DFT results

1. hafnium oxide in Pca2_1, W on the Hf site: r²SCAN with HSE06 band edges (remark: spin-orbit coupling matters here, and is left out; less sure for a partly filled d or f shell; a charge may not be stable; the host's gap may be too narrow) (-1/-2) double acceptor level above the valence band 5.00 eV, (-1/-2) double acceptor level below the conduction band 1.08 eV, (-2/-3) triple acceptor level above the valence band 5.03 eV, (-2/-3) triple acceptor level below the conduction band 1.05 eV
2. 4H-silicon carbide, Al on the C site, Wyckoff 2b site, 4-fold coordinated by Si, mean neighbour distance 1.88 Å: DD-RSH-CAM (remark: a charge may not be stable; an unsure finite-size correction; this method missed its lab check) (+5/+4) transition level above the valence band 0.22 eV, (+5/+4) transition level below the conduction band 3.11 eV
3. cubic Y2O3 in Ia-3, interstitial Mo: DFT-HSE06 (remark: a lower state may be missing; less sure for a partly filled d or f shell; the host's gap may be too narrow; this method missed its lab check) (+5/+4) transition level above the valence band 1.06 eV, (+5/+4) transition level below the conduction band 4.59 eV, (+4/+3) transition level above the valence band 1.42 eV, (+4/+3) transition level below the conduction band 4.24 eV, (+3/+2) triple donor level above the valence band 2.95 eV, (+3/+2) triple donor level below the conduction band 2.70 eV
4. C on Se's site in free-standing monolayer 1T-ZrSe2: DFT-HSE06 (remark: depends on the cell's size; one charge is never the lowest in HSE06 (negative U); such values missed their lab check) (+1/0) donor level above the valence band 0.10 eV, (+1/0) donor level below the conduction band 1.10 eV, (+1/0) charge transition level relative to the vacuum level -6.08 eV, (0/-1) acceptor level above the valence band 0.62 eV, (0/-1) acceptor level below the conduction band 0.59 eV, (0/-1) charge transition level relative to the vacuum level -5.56 eV
5. zinc telluride in F-43m, W interstitial: DD-RSH-CAM (remark: a lower state may be missing; spin-orbit coupling matters here, and is left out; less sure for a partly filled d or f shell; this method missed its lab check) (+3/+2) triple donor level above the valence band 0.48 eV, (+3/+2) triple donor level below the conduction band 2.32 eV, (+2/+1) double donor level above the valence band 1.08 eV, (+2/+1) double donor level below the conduction band 1.72 eV, (+1/0) donor level above the valence band 1.69 eV, (+1/0) donor level below the conduction band 1.11 eV
6. 2H-aluminum nitride, Cd on the Al site, ground-state configuration in each charge state: DFT-r2SCAN (remark: not checked against measurements) (+1/0) donor level above the valence band 0.05 eV, pressure coefficient of the energy separation from the VBM up to the (+1/0) level -2 meV/GPa, ∂(E_CBM − ε(+1/0))/∂P 44 meV/GPa
7. wurtzite CdSe in P63mc, Na on Cd's site: DFT-HSE06 (remark: spin-orbit coupling matters here, and is left out; a charge may not be stable; not checked against measurements) (+1/0) donor level above the valence band 0.08 eV, (+1/0) donor level below the conduction band 1.51 eV
8. rutile germanium dioxide, N interstitial: DFT-HSE06 (remark: a lower state may be missing; the host's gap may be too narrow; this method missed its lab check) (+1/0) donor level above the valence band 1.71 eV, (+1/0) donor level below the conduction band 2.09 eV, (0/-1) acceptor level above the valence band 3.03 eV, (0/-1) acceptor level below the conduction band 0.77 eV
9. α-Al2O3 in R-3c, Mn on Al's site, in its lowest form at each charge: DFT-r2SCAN (remark: not checked against measurements) (+1/0) donor level above the valence band 2.48 eV, pressure coefficient of the energy separation from the VBM up to the (+1/0) level 16 meV/GPa, ∂(E_CBM − ε(+1/0))/∂P 34 meV/GPa
10. substitutional F on the Se site of freestanding single-layer Janus MoSSe (2H phase): DFT-HSE06 (remark: a charge is only barely stable; such values missed their lab check) (0/-1) acceptor level above the valence band 2.04 eV, (0/-1) acceptor level below the conduction band 0.06 eV, (0/-1) charge transition level relative to the vacuum level -4.03 eV
11. diamond cubic silicon in Fd-3m, Fe interstitial, ground-state configuration in each charge state: DD-r²SCAN (+1/0) donor level above the valence band 0.49 eV, pressure coefficient of the energy separation from the VBM up to the (+1/0) level -25 meV/GPa, ∂(E_CBM − ε(+1/0))/∂P 8 meV/GPa; vs expt.: Si (Fd-3m): defect level above the valence band = 0.38 eV (for Fe, donor (0/+), interstitial)
12. Cr interstitial within a freestanding 2H-MoTe2 monolayer: rev-vdW-DF2 (remark: such values missed their lab check) (+2/+1) double donor level above the valence band -0.27 eV, (+2/+1) double donor level below the conduction band 1.38 eV, (+2/+1) charge transition level relative to the vacuum level -5.35 eV
13. Cr on Mo's site beside a vacancy of Se in free-standing monolayer 2H-MoSe2: r²SCAN+rVV10 with spin–orbit coupling (remark: such values missed their lab check) (-1/-2) double acceptor level above the valence band 2.02 eV, (-1/-2) double acceptor level below the conduction band -0.56 eV, (-1/-2) charge transition level relative to the vacuum level -3.46 eV
14. tungsten trioxide in P2_1/c, B on the W site: DFT-HSE06 (remark: the host's gap is unsure) (+3/+2) triple donor level above the valence band 0.67 eV, (+3/+2) triple donor level below the conduction band 2.43 eV, (0/-3) transition level above the valence band 1.87 eV, (0/-3) transition level below the conduction band 1.23 eV
15. β-silicon nitride, In on the Si site: DFT-HSE06 (remark: a lower state may be missing; the host's gap may be too narrow; not checked against measurements) (0/-1) acceptor level above the valence band 0.63 eV, (0/-1) acceptor level below the conduction band 5.13 eV
16. periclase (magnesium oxide), P on the O site, total magnetic moment 0 μB for q = +5 and 1 μB for q = +4: DFT-HSE06 (remark: it has rearranged away from the named sites; one charge is never the lowest (negative U); an unsure charge correction) (+5/+4) transition level above the valence band 2.09 eV, (+5/+4) transition level below the conduction band 4.45 eV
17. anatase titanium dioxide, Ag on the Ti site: DD-RSH-CAM (remark: less sure for a partly filled d or f shell) (+3/+2) triple donor level above the valence band 0.47 eV, (+3/+2) triple donor level below the conduction band 4.19 eV, (+2/-1) transition level above the valence band 1.93 eV, (+2/-1) transition level below the conduction band 2.73 eV, (-1/-2) double acceptor level above the valence band 2.28 eV, (-1/-2) double acceptor level below the conduction band 2.38 eV
18. Al7BN8 in Cm, Zr on the B site, ordered alloy: DD-RSH-CAM (remark: less sure for a partly filled d or f shell; a charge may not be stable; the carriers may be the host's own; this method missed its lab check) (0/-1) acceptor level above the valence band 5.56 eV, (0/-1) acceptor level below the conduction band 0.35 eV, (-1/-2) double acceptor level above the valence band 5.57 eV, (-1/-2) double acceptor level below the conduction band 0.35 eV
19. lead zirconate in Pbam, Ca on the Pb site, Wyckoff letter h, multiplicity 4, 8-fold coordinated by O, mean bond length 2.73 Å: DFT-HSE06 (remark: a charge may not be stable; the host's gap is unsure; the carriers may be the host's own) (0/-2) transition level above the valence band 3.77 eV, (0/-2) transition level below the conduction band 0.12 eV
20. cubic zinc selenide, Cl interstitial: G₀W₀@r²SCAN + r²SCAN relaxation energies (remark: a lower state may be missing; the host's gap may be too narrow; not converged with the cell's size; not checked against measurements) (+1/-1) transition level above the valence band 1.39 eV
21. adatom of O on free-standing monolayer WSe2 (2H) under 2% biaxial compression: dielectric-dependent range-separated hybrid r²SCAN (remark: the same atoms are lower as another defect; such values missed their lab check) (0/-1) acceptor level above the valence band 2.57 eV, (0/-1) acceptor level below the conduction band 0.10 eV, (0/-1) charge transition level relative to the vacuum level -3.13 eV
22. indium gallium zinc oxide in R3m, Ba on the In site: DD-RSH-CAM (remark: a lower state may be missing; the carriers may be the host's own; a charge may not be stable; the host's gap may be too wide; this method missed its lab check) (+1/0) donor level above the valence band 0.75 eV, (+1/0) donor level below the conduction band 3.71 eV
23. α-gallium oxide, Cl on the O site: DD-RSH-CAM + a hydrogenic model with r²SCAN's band mass (remark: the host's gap may be too wide; this method missed its lab check) (+1/0) donor level above the valence band 5.89 eV, (+1/0) donor level below the conduction band 0.02 eV
24. t-zirconia, Nb on the Zr site: DD-RSH-CAM (remark: less sure for a partly filled d or f shell; this method missed its lab check) (+1/0) donor level above the valence band 4.65 eV, (+1/0) donor level below the conduction band 2.01 eV, (0/-1) acceptor level above the valence band 5.11 eV, (0/-1) acceptor level below the conduction band 1.55 eV
25. α-quartz silica in P3_221, B–vacancy defect pair (B_{Si}–Vac_{O}), spin state with total moment 0 μB for defect charge +1 and 1 μB for defect charge 0, metastable form of the defect at charge +1: DFT-HSE06 (+1/0) donor level above the valence band 3.67 eV, (+1/0) donor level below the conduction band 4.15 eV
26. hexagonal gallium nitride, B on the Ga site, ground-state configuration in each charge state: DFT-HSE06 (remark: not checked against measurements) (+1/0) donor level above the valence band 0.03 eV, pressure coefficient of the energy separation from the VBM up to the (+1/0) level -44 meV/GPa, ∂(E_CBM − ε(+1/0))/∂P 82 meV/GPa
27. V_Bi in free-standing monolayer BiOCl: r²SCAN+rVV10 (remark: a carrier spreads over the cell; such values missed their lab check) (-1/-2) double acceptor level above the valence band 0.88 eV, (-1/-2) double acceptor level below the conduction band 2.31 eV, (-1/-2) charge transition level relative to the vacuum level -6.83 eV
28. Zr on Mo's site in free-standing monolayer 2H-MoS2: r²SCAN+rVV10 (remark: such values missed their lab check) (+1/0) donor level above the valence band -0.21 eV, (+1/0) donor level below the conduction band 1.98 eV, (+1/0) charge transition level relative to the vacuum level -6.37 eV, (0/-1) acceptor level above the valence band 0.68 eV, (0/-1) acceptor level below the conduction band 1.09 eV, (0/-1) charge transition level relative to the vacuum level -5.48 eV
29. F adatom on a freestanding GaTe monolayer: DFT-HSE06 (remark: the same atoms are lower as another defect; such values missed their lab check) (+1/0) donor level above the valence band 1.03 eV, (+1/0) donor level below the conduction band 1.14 eV, (+1/0) charge transition level relative to the vacuum level -4.69 eV, (0/-1) acceptor level above the valence band 1.17 eV, (0/-1) acceptor level below the conduction band 1.01 eV, (0/-1) charge transition level relative to the vacuum level -4.56 eV
30. an adatom of Sn on free-standing monolayer GaS: dielectric-dependent range-separated hybrid r²SCAN (remark: such values missed their lab check) (0/-1) acceptor level above the valence band 3.44 eV, (0/-1) acceptor level below the conduction band 0.85 eV, (0/-1) charge transition level relative to the vacuum level -3.90 eV
31. rhodium atom replacing tungsten in a free-standing 2H-WS2 monolayer: r²SCAN+rVV10 (remark: such values missed their lab check) (+2/+1) double donor level above the valence band -0.61 eV, (+2/+1) double donor level below the conduction band 2.58 eV, (+2/+1) charge transition level relative to the vacuum level -6.56 eV, (+1/0) donor level above the valence band 0.42 eV, (+1/0) donor level below the conduction band 1.55 eV, (+1/0) charge transition level relative to the vacuum level -5.53 eV
32. amorphous SiOCN with 11% H and one added In atom, most stable site in each amorphous cell, cell-averaged: DFT-r2SCAN (remark: not checked against measurements; the glass is a bond-switching model) (+1/0) donor level above the valence band 3.06 eV